compound; space group; system; functional; remark; result
YBr3; Cmcm; -; HSE06+D3; -; V/N 27 Å3/atom
ThSrN2; R-3m; temperature: 300; Boltzmann equation in PET-MAD, on a structure that the potential relaxed and DFT didn't; -; "proportion of lattice thermal conductivity due to interband phonon tunnelling at 300 K (Boltzmann transport, machine-learned interatomic potential) 3 %; fractional four-phonon scattering rate Γ4/Γ_tot of heat-carrying phonons at 300 K from the Boltzmann transport equation (BTE) using an ML interatomic potential 12 %; thermal-conductivity-weighted median phonon mean free path at 300 K from the BTE with a machine-learning interatomic potential 25.2 nm"
Te5Se; P-3m1; -; a learned potential, on a structure that the potential relaxed and DFT didn't; -; "V_MLIP (MLIP-relaxed geometry, not DFT-relaxed) 29.46 Å3/atom; E_f (MLIP energy and geometry, not DFT-relaxed) 0.077 eV per atom; ΔE_MLIP vs. competing phases (MLIP-relaxed, not DFT-relaxed) 85 meV per atom"
ZrTeI; P-1; -; r²SCAN+rVV10; the magnetic order is undecided; "largest site-resolved magnetic moment 0.56 μ_B; volume magnetization μ0M 0.00 T; absolute DOS spin polarization at EF 0.0 %; min(E_non-FM) − EFM -2.4 meV per magnetic atom"
NbCaOCl5; P1; -; r²SCAN+rVV10; -; formation energy -2.2 eV per atom
Pt2SrBaC6; P6mm; -; phonons alone in r²SCAN, at 300 K; -; electron MFP at 300 K from r²SCAN 34.1 nm
Rh6CeSi4; P-6m2; -; PBE; -; calculated E_gap 0.0 eV
BaCuScTe3; Cmcm; -; HSE06; -; calculated E_gap 0.8 eV
KNaI2O6; R3; -; r2SCAN; -; r2SCAN high-frequency relative permittivity 3.19
GaNH2F2; Imm2; -; r²SCAN+rVV10; -; formation energy -1.6 eV per atom
Sc2C3N6; R-3c; -; r2SCAN; without LO-TO splitting; ω_max(Γ) 2275 cm-1
GaVRu2; Cmcm; -; PBE; -; "theoretical density 9.83 g cm⁻³; E_compound − E_competing phases 23 meV per atom; E_coh per atom 5.81 eV per atom; DOS at the Fermi level 0.29 per eV per atom"
NbSbS2; P-6m2; -; r²SCAN, for the best-conducting or the mean polarisation; -; photon energy for an interband contribution of 1 to the imaginary permittivity (light polarized along the best-conducting direction or polarization-averaged) 0.68 eV
Hf2Ge2Te5Se; P3m1; -; r²SCAN+rVV10; -; V/N 29 Å3/atom
MgCu2-type Al2Sr; Fd-3m; -; r2SCAN; -; "hyperbolic window width ΔE 0.00 eV; chroma in the L*a*b* color space 6; CIE L* 80; redness (a*) 6; yellowness (b*) -1; plasma energy (minimum over polarisation directions) 5.35 eV"
Li2RhBi; F-43m; -; PBEsol; -; net magnetization 0.0 μB/atom